Simulation summary

According to LAK on r2SCAN geometries, an O atom (bonded to 2 In and 1 Zn; 2.69 Å from the defect) at an O vacancy (charge 0; the missing O was bonded to 3 In and 1 Zn; nearest metals In at 1.8 Å, In at 2.0 Å, Zn at 2.5 Å, In at 2.7 Å and In at 3.5 Å) in amorphous indium-zinc oxide (1:3 In:Zn) (remark: such values missed their lab check; a learned potential made the glass; it may ionize in a larger cell) has a ¹⁷O QCC (C_Q) of -2.55 MHz.

At the RPBE//r2SCAN+rVV10 level, the reaction GaI2* + F* + HI(g) → GaI3* + HF(g) at the added Ga atom (originally bonded to 6 F) on GaF3(01-12) with one added GaF3 unit (2.01 nm² cell) (remark: not checked against measurements; a state may be metastable) shows a ΔE of ligand uptake of -0.14 eV.

According to HSE06 hybrid DFT, an O atom (bonded to 3 Zr at 1.97 to 2.17 Å; 3.3 Å from the defect's centre; 1.5 Å into the amorphous ZrO2 from the interface) at an O vacancy (charge 0; 2.8 Å into the amorphous ZrO2 from the interface) in a stack of amorphous SiO2 capped with amorphous ZrO2 (remark: one small model of the interface; includes a wider rearrangement of the stack; atoms move off their sites) has a ground-state IAO charge of O of -0.79 e.

At the PBE0-D3(BJ)/SMD//B3LYP-D4 with no outer waters level, the aqueous conversion of [FeBr(H2O)5]⁺ (octahedral, quintet) to [FeBr(H2O)4]⁺ (trigonal bipyramidal, quintet) (balanced by liquid water) (remark: not checked against measurements) shows a standard Gibbs energy change at 25 °C of 6.3 kJ/mol.

According to DD-r2SCAN, a vacancy–molybdenum defect pair (v_In–Mo_In) in bixbyite In2O3 (Ia-3) (on the In site with 6 O neighbours at a mean 2.19 Å and the In site with 6 O neighbours at a mean 2.19 Å, net spin 0 μB at charge +2 and 1 μB at charge +1, in a metastable form at charge +1) (remark: one charge is never the lowest (negative U); such values missed their lab check) has an optical ionization energy (vertical) for electron detrapping from charge +1 of 2.25 eV.

According to LAK on r2SCAN geometries, an O atom (bonded to 3 Ga; 2.41 Å from the defect) at interstitial H (charge -1; as H on metal; nearest metals Zn at 1.6 Å, Ga at 1.9 Å, Ga at 3.0 Å, Ga at 3.1 Å and Ga at 3.2 Å) in amorphous oxide with a metal composition of In:Ga:Zn = 1:2:1 (remark: such values missed their lab check; a learned potential made the glass; usually not the lowest form at this charge) has a ¹⁷O QCC (C_Q) of 4.89 MHz.

According to G0W0@ωB97X-D3(BJ)//ωB97X-D3(BJ), gaseous RuCp(dmpd) (name: (cyclopentadienyl)(2,4-dimethylpentadienyl)ruthenium) (remark: not checked against measurements) has a BE of occupied level 13 (levels counted from the highest, degeneracies grouped) of 13.2 eV, a BE of occupied level 14 (levels counted from the highest, degeneracies grouped) of 13.8 eV, a BE of occupied level 15 (levels counted from the highest, degeneracies grouped) of 14.0 eV, a BE of occupied level 16 (levels counted from the highest, degeneracies grouped) of 14.5 eV, a BE of occupied level 17 (levels counted from the highest, degeneracies grouped) of 15.1 eV and a BE of occupied level 18 (levels counted from the highest, degeneracies grouped) of 15.8 eV.

According to r2SCAN meta-GGA, technetium replacing silicon in beta-Si3N4 (net spin 2 μB at charge -5 and 1 μB at charge -6) (remark: an unsure charge correction; such values missed their lab check) has a structural relaxation energy of the q = -5 state from the atomic positions of the q = -6 state of 0.74 eV, an electron–phonon coupling strength (Huang–Rhys factor) in charge state -5, from the geometry of charge state -6 of 12, an effective vibrational energy ħΩ of the charge -5 state along the -5/-6 configuration coordinate of 50 meV, a structural relaxation energy of the q = -6 state from the atomic positions of the q = -5 state of 0.76 eV, an electron–phonon coupling strength (Huang–Rhys factor) in charge state -6, from the geometry of charge state -5 of 12 and an effective vibrational energy ħΩ of the charge -6 state along the -5/-6 configuration coordinate of 51 meV.

At the harmonic transition-state theory on rev-vdW-DF2 level, the reaction Rh(CH2CHCHCH2)(Cp)* → Rh(cyclo[CCHCHCHCH])(CH2CHCHCH2)* + H* on Rh(100) (remark: this method missed its lab check on barriers; an adsorbate's ring lies on the surface, and has nearly left its metal; it probably has a faster way to split) shows a log10 kf(200 °C) in s⁻¹ of 8.6, a log10 kf(300 °C) in s⁻¹ of 9.3, a log10 kf(400 °C) in s⁻¹ of 9.9 and a log10 of the reverse rate constant in s⁻¹ at 300 °C, per site at unit coverages of 2.5.

According to r2SCAN-D4/SMD//B3LYP-D4 with no outer waters, the reduction of aqueous [GeF2(OH)2(H2O)2] by 2 electrons and 2 H⁺ to give [GeF2(H2O)] and 3 H2O (remark: the same calculation in ωB97M-V/SMD missed its lab check; the method's mean absolute error on like measurements is 0.26 V) has a standard reduction potential E° versus the standard hydrogen electrode of -0.11 V.

At the HISS level, a gallium–boron defect pair (Ga_Si–B_Si) in diamond cubic Si (Fd-3m) (net spin 1 μB at charge -1 and 0 μB at charge -2) (remark: the pair isn't bound at some charges; this method missed its lab check) shows a (-1/-2) thermodynamic transition level above the valence band edge of 0.62 eV and a (-1/-2) thermodynamic transition level below the conduction band edge of 0.80 eV.

At the r2SCAN meta-GGA level, an O atom (bonded to 1 In and 2 Ga; 2.32 Å from the defect) at interstitial H (charge -1; as a hydroxyl; nearest metals In at 2.4 Å, Ga at 2.4 Å, In at 2.6 Å, In at 2.6 Å and In at 3.1 Å) in amorphous In-Ga oxide (In:Ga = 2:1) (remark: not checked against measurements; a learned potential made the glass; metals trap two of the electrons, and in HSE06 such forms are almost never as stable as charge +1; includes a lasting rearrangement of the glass; without the cell's charged background, about 0.2 eV higher per unit of positive charge; with the core hole its sign may differ) shows an O 1s XPS binding energy shift (initial-state approximation) referenced to the mean of all O sites in the defect-free film of 0.10 eV and an initial-state O 1s core-level shift (CLS) from the same atom's binding energy in the pristine structure of -0.03 eV.